Formula, Space group, Functional, Remark, Energy relative to the P42/m structure [meV/atom]
cubic palladium monoselenide (PdSe), "Fm-3m, No. 225", SCAN, doubtful: it includes the strain energy of another functional's geometry, 160.5